Simulation summary

HSE06 + SOC gives electron carriers in Ag₂SiF₆ (silver fluorosilicate) [C2/m] a thermopower at 600 K for a doping level of 1e+18 cm⁻³ of -509 uV/K, a thermopower at 600 K for a doping level of 1e+19 cm⁻³ of -313 uV/K and a thermopower at 600 K for a doping level of 1e+20 cm⁻³ of -135 uV/K.

HSE06 + SOC gives electrons in LiTa3O8 [C2/c] a thermopower at 600 K for a doping level of 1e+18 cm⁻³ of -678 uV/K, a thermopower at 600 K for a doping level of 1e+19 cm⁻³ of -480 uV/K, a thermopower at 600 K for a doping level of 1e+20 cm⁻³ of -284 uV/K and a thermopower at 600 K for a doping level of 1e+21 cm⁻³ of -104 uV/K.

HSE06 + SOC predicts that hole carriers in Ba2 Se4 Si1 [P2₁/m] has a thermopower at 600 K for a doping level of 1e+18 cm⁻³ of 629 uV/K, a thermopower at 600 K for a doping level of 1e+19 cm⁻³ of 431 uV/K, a thermopower at 600 K for a doping level of 1e+20 cm⁻³ of 240 uV/K and a thermopower at 600 K for a doping level of 1e+21 cm⁻³ of 80 uV/K.

r2SCAN + SOC predicts that holes in MgPdPt2O6 [Cmmm] (remark: The undoped crystal's own electrons and holes change the coefficient by 10 μV/K or more up to 10¹⁹ per cm³ at 900 K, and the second set's often at heavier doping and lower temperature too. Those values hang on the gap, and on giving electrons and holes the same relaxation time. r2SCAN usually makes a gap too narrow. HSE06 gives these bands a gap of 2.18 eV) has a thermopower at 600 K for a doping level of 1e+18 cm⁻³ of 728 uV/K, a thermopower at 600 K for a doping level of 1e+19 cm⁻³ of 530 uV/K, a thermopower at 600 K for a doping level of 1e+20 cm⁻³ of 332 uV/K and a thermopower at 600 K for a doping level of 1e+21 cm⁻³ of 131 uV/K.

r2SCAN + SOC gives hole carriers in barium strontium arsenide (BaSr₂As₂) [P3̄m1] a thermopower at 600 K for a doping level of 1e+18 cm⁻³ of 787 uV/K, a thermopower at 600 K for a doping level of 1e+19 cm⁻³ of 588 uV/K, a thermopower at 600 K for a doping level of 1e+20 cm⁻³ of 390 uV/K and a thermopower at 600 K for a doping level of 1e+21 cm⁻³ of 190 uV/K.

r2SCAN + SOC gives hole carriers in calcium aluminum germanide (Ca₃Al₂Ge₂) [Immm] (remark: The undoped crystal's own electrons and holes change the coefficient by 10 μV/K or more up to 10²¹ per cm³ at 300 K, up to 10²¹ at 600 K and up to 10²¹ at 900 K, and the second set's often at heavier doping and lower temperature too. Those values, of which some even have their sign reversed, hang on the overlap, and on giving electrons and holes the same relaxation time. r2SCAN can close a real gap. HSE06 gives these bands no gap) a thermopower at 600 K for a doping level of 1e+18 cm⁻³ of -2 uV/K, a thermopower at 600 K for a doping level of 1e+19 cm⁻³ of -2 uV/K, a thermopower at 600 K for a doping level of 1e+20 cm⁻³ of -2 uV/K and a thermopower at 600 K for a doping level of 1e+21 cm⁻³ of -7 uV/K.

r2SCAN + SOC gives electrons in AgBiIn4S8 [R3m] (remark: The undoped crystal's own electrons and holes change the coefficient by 10 μV/K or more up to 10¹⁹ per cm³ at 600 K and up to 10¹⁹ at 900 K, and the second set's often at heavier doping and lower temperature too. Those values hang on the gap, and on giving electrons and holes the same relaxation time. r2SCAN usually makes a gap too narrow. HSE06 gives these bands a gap of 0.66 eV) a thermopower at 600 K for a doping level of 1e+18 cm⁻³ of -203 uV/K, a thermopower at 600 K for a doping level of 1e+19 cm⁻³ of -192 uV/K and a thermopower at 600 K for a doping level of 1e+20 cm⁻³ of -62 uV/K.

r2SCAN + SOC gives electron carriers in N1 S1 Sn1 [P2₁/c] a thermopower at 600 K for a doping level of 1e+18 cm⁻³ of -605 uV/K, a thermopower at 600 K for a doping level of 1e+19 cm⁻³ of -408 uV/K, a thermopower at 600 K for a doping level of 1e+20 cm⁻³ of -220 uV/K and a thermopower at 600 K for a doping level of 1e+21 cm⁻³ of -89 uV/K.

r2SCAN + SOC gives electron carriers in calcium hafnium tin oxide (Ca₂HfSnO₆) [P2₁/c] a thermopower at 600 K for a doping level of 1e+18 cm⁻³ of -619 uV/K, a thermopower at 600 K for a doping level of 1e+19 cm⁻³ of -422 uV/K, a thermopower at 600 K for a doping level of 1e+20 cm⁻³ of -238 uV/K and a thermopower at 600 K for a doping level of 1e+21 cm⁻³ of -94 uV/K.

HSE06 + SOC predicts that hole carriers in hexagonal lanthana has a thermopower at 600 K for a doping level of 1e+18 cm⁻³ of 840 uV/K, a thermopower at 600 K for a doping level of 1e+19 cm⁻³ of 642 uV/K, a thermopower at 600 K for a doping level of 1e+20 cm⁻³ of 443 uV/K and a thermopower at 600 K for a doping level of 1e+21 cm⁻³ of 247 uV/K.

r2SCAN + SOC predicts that electron carriers in Ca1 Hf1 O8 P2 [C2/m] has a thermopower at 600 K for a doping level of 1e+18 cm⁻³ of -656 uV/K, a thermopower at 600 K for a doping level of 1e+19 cm⁻³ of -459 uV/K, a thermopower at 600 K for a doping level of 1e+20 cm⁻³ of -267 uV/K and a thermopower at 600 K for a doping level of 1e+21 cm⁻³ of -111 uV/K.

r2SCAN + SOC gives hole carriers in S4 Si1 Sn2 [P2₁/c] a thermopower at 600 K for a doping level of 1e+18 cm⁻³ of 702 uV/K, a thermopower at 600 K for a doping level of 1e+19 cm⁻³ of 504 uV/K, a thermopower at 600 K for a doping level of 1e+20 cm⁻³ of 308 uV/K and a thermopower at 600 K for a doping level of 1e+21 cm⁻³ of 122 uV/K.